First-principles data

formula & space group & case & theory & remark & result \\
\hline
Na$_{2}$SnCl$_{4}$I$_{2}$ & I4/mmm & - & GGA-PBEsol & doubtful & directional harmonic mean hole mass ⟨1/m$_{h}$*⟩⁻¹ 1.235 mₑ \\
Li2C2N2SeS & P1 & P1 order with 67% unlike pairs & r²SCAN & doubtful: the cell isn't fully relaxed & directional harmonic mean hole mass ⟨1/m$_{h}$*⟩⁻¹ 1.472 mₑ; energy difference ΔE with respect to the Pm ordered configuration -0.410 meV/atom \\
BaYSe$_{2}$F & P4/mmm & - & DFT-LDA & - & directional harmonic mean hole mass ⟨1/m$_{h}$*⟩⁻¹ 0.409 mₑ; Hill shear modulus 35.25 GPa; polycrystalline Young's modulus (Hill) 89.71 GPa; elastic tensor component C$_{11}$ 141.2 GPa; elastic tensor component C$_{12}$ 30.27 GPa \\
TaNbI$_{6}$Br$_{2}$ & C2 & - & DFT-LDA & doubtful: the gap is so narrow that the bands may be inverted & directional harmonic mean hole mass ⟨1/m$_{h}$*⟩⁻¹ 0.762 mₑ \\
SrRuTeO6 & P312 & - & HSE & - & directional harmonic mean hole mass ⟨1/m$_{h}$*⟩⁻¹ 2.386 mₑ; max. atomic spin moment m$_{s}$ 1.578 μB \\
Pb$_{6}$Zn$_{4}$Se$_{4}$TeS$_{5}$ & Pm & - & r²SCAN & - & directional harmonic mean hole mass ⟨1/m$_{h}$*⟩⁻¹ 0.604 mₑ \\
SnMgSSe & - & sheet, +2.25% in-plane biaxial strain & r²SCAN & - & directional harmonic mean hole mass ⟨1/m$_{h}$*⟩⁻¹ 1.393 mₑ; E$_{strain}$ 10.80 meV/atom; mean normal membrane stress (tension positive) 2.108 N/m \\
CaMgTi4O10 & Amm2 & +0.5% uniaxial strain along [001] & GGA-PBEsol & - & directional harmonic mean hole mass ⟨1/m$_{h}$*⟩⁻¹ 2.205 mₑ; E$_{strain}$ 0.105 meV/atom; applied uniaxial stress (σ > 0 for tension) 0.489 GPa \\
SrMg2O3 & Immm & on the lattice of BaMg2O3 & AM05 & - & directional harmonic mean hole mass ⟨1/m$_{h}$*⟩⁻¹ 0.875 mₑ \\
CuAs$_{2}$O$_{6}$ & P$\bar{1}$ & - & GGA-PBEsol & doubtful & directional harmonic mean hole mass ⟨1/m$_{h}$*⟩⁻¹ 2.932 mₑ \\
ScGaInBN$_{4}$ & Pm & - & GGA-PBEsol & doubtful & directional harmonic mean hole mass ⟨1/m$_{h}$*⟩⁻¹ 0.391 mₑ \\
Cd$_{3}$Mg$_{2}$Te$_{5}$ & R3m & - & DFT-LDA & - & directional harmonic mean hole mass ⟨1/m$_{h}$*⟩⁻¹ 0.220 mₑ \\
Cd$_{8}$SeTe$_{7}$ & Pmm2 & - & DFT-LDA & - & directional harmonic mean hole mass ⟨1/m$_{h}$*⟩⁻¹ 0.131 mₑ \\
BaScAgSe$_{3}$ & P2$_{1}$/m & - & r²SCAN & - & directional harmonic mean hole mass ⟨1/m$_{h}$*⟩⁻¹ 0.526 mₑ \\
Cl & C2/m & - & DFT-LDA & doubtful & directional harmonic mean hole mass ⟨1/m$_{h}$*⟩⁻¹ 1.087 mₑ \\
BaBe$_{2}$MgB$_{2}$O$_{6}$F$_{2}$ & P$\bar{3}$ & - & r²SCAN & - & directional harmonic mean hole mass ⟨1/m$_{h}$*⟩⁻¹ 1.632 mₑ \\
Mg$_{3}$Cd$_{3}$S$_{4}$Se$_{2}$ & P3m1 & +3% (0001) biaxial strain, out-of-plane dimension fixed & GGA-PBEsol & - & directional harmonic mean hole mass ⟨1/m$_{h}$*⟩⁻¹ 0.462 mₑ; E$_{strain}$ 15.88 meV/atom; direction-averaged in-plane stress σ$_{ip}$ (positive for tension) 3.383 GPa \\
In2S3 & R-3c & +5.4% shear strain between [11-20] and [1-100] & GLLB-SC & - & directional harmonic mean hole mass ⟨1/m$_{h}$*⟩⁻¹ 0.700 mₑ \\
Li$_{2}$ZnSnS$_{4}$ & P$\bar{4}$2c & - & r²SCAN & - & directional harmonic mean hole mass ⟨1/m$_{h}$*⟩⁻¹ 0.638 mₑ \\
AgHF$_{2}$ & P6$_{3}$/mmc & +2.4% (0001) biaxial strain, out-of-plane dimension fixed & WC & - & directional harmonic mean hole mass ⟨1/m$_{h}$*⟩⁻¹ 5.141 mₑ \\
CsPbSiO$_{3}$F & P$\bar{6}$m2 & - & GGA-PBEsol & - & directional harmonic mean hole mass ⟨1/m$_{h}$*⟩⁻¹ 0.751 mₑ \\
LiC$_{2}$N$_{3}$ & Cmcm & - & r²SCAN+D3(BJ) & doubtful & directional harmonic mean hole mass ⟨1/m$_{h}$*⟩⁻¹ 2.479 mₑ \\
La6UO12 & R-3 & +1.5% biaxial strain in the (0001) plane & GGA-PBEsol & doubtful & directional harmonic mean hole mass ⟨1/m$_{h}$*⟩⁻¹ 3.335 mₑ \\
ZrGeO$_{4}$ & P4/nbm & - & HSE & doubtful & directional harmonic mean hole mass ⟨1/m$_{h}$*⟩⁻¹ 2.069 mₑ \\